First-principles data

## Ti6PdAl3 (space group P2_1/m, no. 11)
r2SCAN results
formation energy from the elements: -0.39 eV atom⁻¹

## C15 ZrCo2 (space group Fd-3m, no. 227)
r2SCAN results
average Bader charge of Zr: 1.41 e
average Bader charge of Co: -0.70 e

## MgHg(SO4)2 (space group C2/m, no. 12)
r2SCAN shifted to the HSE06 gap results
direct absorption edge (α = 1 μm⁻¹): 5.33 eV
calculated energy difference ΔE (absorption onset minus band gap): 0.73 eV
direct absorption edge (α = 10 μm⁻¹): 5.94 eV
α at 589 nm (direct transitions only): 0.00 per μm
photovoltaic efficiency limit of a 0.5 μm film from direct optical transitions: 0.0 %

## Ba2Eu3Si7 (space group P-62m)
r2SCAN results
3p orbital population per Si atom (occupied states): 3.0
EF-referenced center of mass of the occupied Si 3p partial DOS: -3.01 eV

## K2NaPbF8 (space group P2/m, no. 10)
r2SCAN results
3p orbital population per K atom (occupied states): 6.0
occupied K 3p band centre relative to the VBM: -9.03 eV
6s orbital population per Pb atom (occupied states): 0.8
occupied Pb 6s band centre relative to the VBM: -5.64 eV
6p orbital population per Pb atom (occupied states): 0.7
occupied Pb 6p band centre relative to the VBM: -2.52 eV

## Ba2YbTaO6 (space group Fm-3m)
r2SCAN results
mean Bader basin volume V_Bader of Ba: 22.6 Å³
mean Bader basin volume V_Bader of Yb: 11.7 Å³
mean Bader basin volume V_Bader of Ta: 8.8 Å³
mean Bader basin volume V_Bader of O: 13.7 Å³

## C8H20Cl2CoN4O4 (space group P-1, no. 2)
r2SCAN+rVV10 results
electron effective mass m*: 33.00 m0

## Y2ScPt3Si4 (space group P-4m2, no. 115)
r2SCAN results
4d orbital population per Y atom (occupied states): 2.1
EF-referenced center of mass of the occupied Y 4d partial DOS: -2.79 eV
3d orbital population per Sc atom (occupied states): 1.9
EF-referenced center of mass of the occupied Sc 3d partial DOS: -2.29 eV
5d orbital population per Pt atom (occupied states): 8.9
EF-referenced center of mass of the occupied Pt 5d partial DOS: -4.52 eV

## La8In3Sn (space group Pmmn, no. 59)
r2SCAN results
mean Bader basin volume V_Bader of La: 28.7 Å³
mean Bader basin volume V_Bader of In: 41.3 Å³
mean Bader basin volume V_Bader of Sn: 43.2 Å³

## GdCoB4 (space group Pbam, no. 55)
r2SCAN results
K0: 198 GPa

## FrCuCl3 (space group C2/c)
r2SCAN+rVV10 results
formation energy from the elements: -1.45 eV atom⁻¹

## Ba2Sr6Mg (space group P-6m2, no. 187)
r2SCAN results
formation energy from the elements: 0.04 eV atom⁻¹

## LaRhBi2 (space group I4/mmm)
r2SCAN+rVV10 results
Fermi-level DOS projected onto La 5d orbitals (per eV per La atom): 0.60
Fermi-level DOS projected onto La 4f orbitals (per eV per La atom): 0.11
Fermi-level DOS projected onto Rh 4d orbitals (per eV per Rh atom): 0.82
Fermi-level DOS projected onto Bi 6s orbitals (per eV per Bi atom): 0.027
Fermi-level DOS projected onto Bi 6p orbitals (per eV per Bi atom): 0.45

## potassium sulfhydrate (space group P2_1/m, no. 11)
r2SCAN results
formation energy from the elements: -0.91 eV atom⁻¹
measured: KSH (R-3m): formation enthalpy -63.31 kcal/mol

## Ba2CdPuO6 (space group P2_1/c, no. 14)
r2SCAN results
electron effective mass m*: 38.00 m0

## Cs2Fe(SO4)2·6H2O (space group P21/c)
r2SCAN+U results
energy offset ΔE to the next same-spin valence band: 0.00 eV
splitting between the highest spin-up and highest spin-down valence states: 1.48 eV